PBEsol on HSE06 geometries predicts that Ga-site B neighboring a vacant Ga site in gallium arsenide GaAs (charge -1, spin 1, about Cs symmetry, nucleus: Ga with 4 As at 2.44 to 2.50 Å, 4.32 Å from the atom with the most spin, mean of 2 alike) has a local spin population from Voronoi analysis of 0.011 electrons.
rev-vdW-DF2 gives the band of the Mo-O stretch of O bonded to Mo and two W (mixed with the symmetric W-O stretch of O bonded to Mo and two W; one mode per cell) at the reacting site after the step MoO2Cl2 → MoO2Cl* + Cl* on bare W(110) (1.1 nm² cell) (remark: the product may have lower forms) an average bond length for the stretching mode of 1.961 Å.
optB88-vdW on rev-vdW-DF2 geometries gives an ordered monolayer of the phosphonic acid C6H7O3P (R-PO(OH)2 → RPO3* + H2, R = phenyl) on bare Ir(111) surface (5.24 molecules per nm², 2 per cell) (remark: not checked against measurements; a thicker slab probably binds a little more strongly) an energy of reaction per attached molecule starting from the unfunctionalised substrate and the gas (negative if downhill) of -1.52 eV.
TASK gives V_O with NH added, near the amorphous Al2O3/amorphous SiO2 interface (0.6 Å into the amorphous Al2O3 from interface 1) (remark: one site in one model; one charge is only metastable; the glass itself may hold the carrier; the same calculation in HSE06 missed its lab check) a Fermi level above the amorphous Al2O3 VBM at which charge states +2 and +1 have equal formation energy of -0.95 eV.
PBEsol on HSE06 geometries predicts that Al-site Ge neighboring an O interstitial in corundum (Al2O3) (charge 0, spin 1/2, about C1 symmetry, nucleus: O with 3 Al at 1.83 to 2.03 Å and 1 Ge at 1.88 Å, 3.89 Å from the atom with the most spin) (remark: this charge is never the stable one; the sign means little, as η is near 1) has an oxygen-17 quadrupole coupling constant (QCC) of -3.42 MHz.
TASK on r²SCAN geometries gives BAs (F-43m) with Be on 1.56% of the B sites (5.7×10²⁰ cm⁻³) (periodic array of neutral dopants, at the undoped r2SCAN lattice, no spin-orbit coupling) (remark: the same calculation in HSE06 missed its lab check) a m*h,opt of 0.298 m_0 and an unscreened Drude plasma energy of 1.62 eV.
harmonic transition-state theory on rev-vdW-DF2 gives the reaction MoH2Cp2* → MoH2(Cp)* + (Cp)* on Si-terminated tetragonal MoSi2(112) precovered with 4.8 CH3 per nm² (1.65 nm² cell) (remark: this method missed its lab check on clean surfaces' barriers; the surface itself rearranges; the layer rearranges into a higher form than its reference, and a lower one may exist; DFT didn't follow the whole path; may be too fast, as any rise to the separated fragments isn't counted) a log10 k_fwd (s⁻¹) at 200 °C of -16.3, a log10 k_fwd (s⁻¹) at 300 °C of -11.2, a log10 k_fwd (s⁻¹) at 400 °C of -7.6 and a log10 of the probability of reaction per impinging gas molecule at 300 °C, provided the layer does not block it of -25.0.
HSE06 hybrid DFT predicts that Hf-site Si neighboring Hf-site W in ordered Hf0.5Zr0.5O2 in Pc, no. 7 (polar orthorhombic phase, Hf and Zr in alternate (001) planes, charge +1, spin 1/2, about C1 symmetry, nucleus: O with 1 W at 1.87 Å and 2 Zr at 2.09 to 2.16 Å, 1.87 Å from the atom with the most spin) has a ¹⁷O A-tensor eigenvalue of smallest magnitude of -4.15 MHz, a ¹⁷O principal hyperfine coupling constant (middle by magnitude) of 5.07 MHz, a largest-magnitude principal value of the ¹⁷O hyperfine tensor of 9.44 MHz and a core correction A1c to the ¹⁷O Fermi-contact hyperfine coupling of -0.67 MHz.
HSE06-D3(BJ)//r²SCAN+rVV10 with a ωB97M-V cluster correction predicts that the reaction O-H* + SnMe4 → O-SnMe3* + CH4 (first ligand exchange) on low-cristobalite SiO2(101) carrying 4.9 single (Q³) SiOH groups per 100 Å² (1.63 nm² cell) (remark: not checked against measurements) has an adsorption energy prior to reaction (negative values indicate binding) of -0.55 eV, an energy of reaction ΔEr (reactants and products both separated) of -1.34 eV, an E(adsorbed products before desorption) − E(separated reactants) of -1.49 eV and an energy change on desorption of the product molecule (adsorbed → gas) of 0.15 eV.
r²SCAN+rVV10 gives the band of the antisymmetric B-H stretch of BH2 bonded to B and N (2 modes per cell) at the reacting site after the step N-H* + B2H6 → N-B2H5* + H2 on β-Si3N4(0001) with 6.0 NH2/nm² and 6.0 NH/nm² (1.5 nm² cell) (remark: not checked against measurements; the product may have lower forms) an absolute IR intensity A per cell (E-field perpendicular to the surface) of 1.9 km/mol.
HSE06 hybrid DFT gives an O atom in an interstitial position near the boundary between orthorhombic Hf0.5Zr0.5O2(100) and amorphous SiO2 (3.0 Å into the orthorhombic Hf0.5Zr0.5O2 from interface 2, bonded to 1 Hf + 2 Zr at charge +1, bonded to 1 Hf + 2 Zr at charge -2, Fermi level at the VBM of orthorhombic Hf0.5Zr0.5O2, against O2 molecules) (remark: one site in one model; the defect moves or rebonds away from this site; its depth differs with its charge; not checked against measurements) a formation energy for a defect charge of -1 of 4.34 eV and a formation energy for a defect charge of -2 of 6.11 eV.
r²SCAN on HSE06 geometries predicts that Zr-site La neighboring a vacant O site in monoclinic O2Zr (charge -2, spin 1/2, on the O site with 3 Zr at a mean 2.09 Å, about C1 symmetry, nucleus: O with 3 Zr at 2.06 to 2.14 Å, 3.72 Å from the atom with the most spin) (remark: in a test radical the isotropic part was over 25% off the all-electron value) has an a_iso(¹⁷O) of -17.5 MHz and a ¹⁷O dipolar hyperfine coupling T (A∥ = a_iso + 2T) of -3.20 MHz.
HISS gives an O vacancy with added F near the interface of amorphous La2O3 on amorphous SiO2 (6.1 Å into the amorphous La2O3 from interface 1) (remark: one site in one model; a metastable level in HSE06; includes a wider rearrangement of the stack; involves a charge at which the stack's own anions bond to each other; the same calculation in HSE06 missed its lab check) a Fermi level above the amorphous La2O3 VBM at which charge states +3 and +2 have equal formation energy of 2.36 eV.
r²SCAN+rVV10 predicts that the etch step CF3I(g) → CF3 (on 1 O and 1 Ti) + I (on 1 Ti) (CF3I breaking its C-I bond) on bare anatase TiO2(101) (1.16 nm² cell) has an iodine–carbon separation in the transition state for the bond that breaks of 2.98 Å and a ν_imag(TS) (lower bound) of 311 cm^-1.
r2SCAN meta-GGA predicts that interstitial Sn in amorphous In2O3 (charge +4, mean over cells) (remark: a learned potential made the glass) has a Bader charge of Sn at the highest-energy point of the migration path of 2.43 e, a net spin moment at the migration saddle point of 0.0 μB, a NN distance of Sn (migration transition state, TS) of 1.96 Å and a saddle-point strain energy of the amorphous network during migration of 8.48 eV.
r2SCAN meta-GGA predicts that an H on metal at an O vacancy holding two H (charge 0) in amorphous In-Ga-Zn oxide (In:Ga:Zn = 10:1:1) (remark: such values missed their lab check, which had only other elements; a learned potential made the glass; some sites include a lasting rearrangement of the glass) has a mean abs(C_Q) for ²H over 14 sites of 0.056 MHz, a lowest absolute value of C_Q(²H) across 14 sites of 0.027 MHz, a ²H C_Q magnitude (max. of 14 sites) of 0.084 MHz and a spread (1 s.d.) in the absolute value of the nuclear quadrupole coupling constant C_Q of ²H among 14 sites of 0.017 MHz.